{"compound": "Mn2FeCo", "space_group": "Imm2", "method": "r²SCAN", "net moment [μB per atom]": 2.94}
{"compound": "Co1 Fe3 Ni6 Pd2", "space_group": "P4mm, no. 99", "system": "+1% biaxial strain parallel to (110)", "method": "GGA-PBEsol", "density of states within about 0.4 eV of the Fermi level [states/eV per atom]": 0.852, "spin polarisation near the Fermi level [%]": -57.33, "largest spin moment on one atom [μB]": 2.993, "energy relative to the unstrained cell [meV/atom]": 3.091, "mean in-plane stress, positive in tension [GPa]": 4.260}
{"compound": "C4 Si1 Ta1 Ti2", "space_group": "P3m1, no. 156", "method": "AM05", "theoretical band gap [eV]": 0.00}
{"compound": "Ag1 Ca1 Sn2", "space_group": "P4/nmm, no. 129", "system": "with the lattice vectors of CaAgBi2", "method": "SOGGA", "density of states within about 0.2 eV of the Fermi level [states/eV per atom]": 0.512}
{"compound": "ordered Si0.5Ge0.5", "space_group": "P-6m2, no. 187", "method": "GGA-PBEsol", "mean electron mass [electron masses]": 0.31}
{"compound": "Hg1 Mg1 Se1 Te1", "space_group": "R3m, no. 160", "method": "GGA-PBEsol", "bulk modulus [GPa]": 43}
{"compound": "In1 S1 Sb1", "space_group": "C2/m, no. 12", "method": "HSE06+D3(BJ)", "theoretical band gap [eV]": 1.26}
{"compound": "C1 S2", "space_group": "P42/mnm, no. 136", "system": "+2.25% biaxial strain parallel to (001)", "method": "HSE06+D3", "volume [Å³ per atom]": 31.7}